glassy Al0.44Y0.23Hf0.19Ti0.14O1.665; r2SCAN+rVV10 (remark: a learned potential made the glass; this method failed its lab check; its conductivities tend to be low); harmonic Allen-Feldman heat conductivity at 300 K: 0.961 W/mK; D_th at 300 K: 0.393 mm²/s
glassy Si0.59Al0.3Zr0.11O1.85; r2SCAN+rVV10 (remark: a learned potential made the glass; the cells have voids; this method failed its lab check; its conductivities tend to be low); harmonic Allen-Feldman heat conductivity at 300 K: 0.830 W/mK; D_th at 300 K: 0.438 mm²/s
glassy As30S24Se20Te26; r2SCAN+rVV10 (remark: a learned potential made the glass; this method failed its lab check; its conductivities tend to be low); harmonic Allen-Feldman heat conductivity at 300 K: 0.140 W/mK; D_th at 300 K: 0.107 mm²/s
44.4La2O3-42.1TiO2-6Al2O3-7.5HfO2 glass (mol%); r2SCAN+rVV10 (remark: a learned potential made the glass; this method failed its lab check; its conductivities tend to be low); harmonic Allen-Feldman heat conductivity at 300 K: 0.769 W/mK; D_th at 300 K: 0.342 mm²/s